Compound, System, Functional, Remark, "Segregation energy at the most stable site, relative to a substitutional site in bulk RhAl (negative = favorable segregation) [eV]"
Ge_Rh at the Σ3 (111)[1-10] STGB in CsCl-type RhAl, one segregated atom for every 0.61 nm² of boundary, RPBE, not checked against measurements; the solute relaxes over 1 Å off that site, -1.75